Simulation summary

r2SCAN shifted to the HSE06 gap gives Ca2BiH [P4/nmm] a calculated optical absorption onset relative to Eg of 1.10 eV, a threshold energy for direct absorption of 10 per micrometer of 2.46 eV, a direct-transition absorption coefficient α(589 nm) of 5.0 per μm and a theoretical maximum power conversion efficiency of a 0.5 μm thick solar cell from direct absorption of 8.3 %.
r2SCAN+rVV10 predicts that PaSc3Tl3Se8 [R-3m] has a largest on-site spin moment (sphere-integrated) of 0.93 Bohr magnetons.
r²SCAN predicts that Zn5Ag4La2 [Fmmm] has an average volume per atom of 20.3 Å^3/atom.
r²SCAN gives NaTiSe2 [R-3m] a magnitude of the Ti quadrupole coupling constant of 4.08 MHz, a frequency of the uppermost Ti NQR line of 0.873 MHz, a Vzz at the Se nucleus of -0.90 ×10²¹ V/m² and a η of the EFG at Se of 0.00.
r²SCAN predicts that Sn3Rh2MgCa2 [Cm] has a ⟨ε2^inter⟩ (800–2500 nm) of 31.
r2SCAN shifted to the HSE06 gap predicts that La2PoO2 [I4/mmm] has a long-wavelength refractive index of 2.60, a high-frequency dielectric constant ε∞ of 6.77, an optical constant n at 589 nm of 2.89, a static electronic birefringence of 0.191, a birefringence Δn at 589 nm of 0.359 and a threshold energy for direct absorption of 1 per micrometer of 2.59 eV.
HSE gives CsKB8O12F2 [P321] a calculated VBM–CBM gap of 8.12 eV.
r²SCAN gives In4NiLa [Pmma] a Ni–In nearest-neighbor distance of 2.56 Å and a La–Ni nearest-neighbor distance of 3.22 Å.
r²SCAN predicts that GaBaRbF6 [P-31c] has a formation energy per atom of -3.36 eV/atom.
r²SCAN gives Ga3Ag2Ca2 [C2/m] an average volume per atom of 21.0 Å^3/atom.
r²SCAN predicts that Cu2La3S6 [I4/mmm] has an unscreened Drude plasma frequency ħω_p of 2.75 eV, a lowest bare plasma energy over all polarisations of 0.13 eV, a lowest plasmon energy ħω_pl of 1.14 eV, an onset of interband transitions of 1.89 eV, an above-plasmon transparency window width of 0.76 eV and a solar absorptivity of the opaque material of 71 %.
r²SCAN gives Ti4SnSe8 [R-3m] a formation energy per atom of -1.17 eV/atom.
r²SCAN gives CrCuNaSe3 [P2_1/m] a plasma frequency ωp of 1.99 eV, a square root of the mean-square Fermi velocity of 3.38 ×10⁵ m/s, a ρλ of 44.1 ×10⁻¹⁶ Ω m², a minimum plasma energy ħω_p of 0.38 eV, a maximum plasma frequency of 2.98 eV and a ρ0λ along the best axis of 19.2 ×10⁻¹⁶ Ω m².
r²SCAN gives half-Heusler NbCoSb [F-43m] a Nb 4d orbital occupancy per atom of 4.4, an occupied Nb 4d band centre relative to EF of -3.24 eV, a Co 3d orbital occupancy per atom of 8.0, an occupied Co 3d band centre relative to EF of -2.82 eV, a Sb 5s orbital occupancy per atom of 1.4 and an occupied Sb 5s band centre relative to EF of -11.38 eV.
r²SCAN gives SnIn5Y6 [Immm] a density ρ of 6.39 g/cc.
r²SCAN gives LaIr3B2 [P6/mmm] (remark: metallic, and in good metals electrons carry most of the heat) an electronic thermal conductivity from the Wiedemann–Franz law at room temperature of 14 W m⁻¹ K⁻¹, a B/G of 2.15, a longitudinal speed of sound of 5.22 km s⁻¹, a speed of sound (transverse waves) of 2.80 km s⁻¹, a mean sound velocity vm of 3.12 km s⁻¹, a Debye temperature of 387 K and a κph,min of 1.0 W m⁻¹ K⁻¹.
r²SCAN predicts that NiBaC2 [Amm2] has an electron band mass of 1.20 m_0.
r2SCAN+rVV10 predicts that Yb2EuSbBr3 [P4/mmm] has a plasma frequency ωp of 0.42 eV, a square root of the mean-square Fermi velocity of 1.96 ×10⁵ m/s, a ρλ of 679 ×10⁻¹⁶ Ω m², a minimum plasma energy ħω_p of 0.37 eV, a maximum plasma frequency of 0.52 eV and a ρ0λ along the best axis of 499 ×10⁻¹⁶ Ω m².
r²SCAN predicts that Pt3Ta2Se8 [Pbam] has an energy separation between the two highest valence bands of 0.00 eV.
r²SCAN gives TaMo4 [I4/mmm] an imaginary part of the interband dielectric function at 3 eV of 23 and an imaginary part of the interband dielectric function at 5 eV of 20.
r²SCAN predicts that AmK2Te3O12 [R-3m] has a hole effective mass mh* in the (001) plane of 14 m_0 and a m*h,∥c of 7.7 m_0.
HSE gives VNaCs2S4 [P2_1/m] a calculated lowest direct bandgap of 2.70 eV and a bandgap calculated with spin–orbit coupling (SOC) of 2.64 eV.
r²SCAN gives Au5PdMg4 [C2/m] a ⟨ε2^inter⟩ (800–2500 nm) of 45.
r²SCAN predicts that AlZn2Mg2 [P4/mbm] has an imaginary part of the interband dielectric function at 3 eV of 9.5 and an imaginary part of the interband dielectric function at 5 eV of 1.9.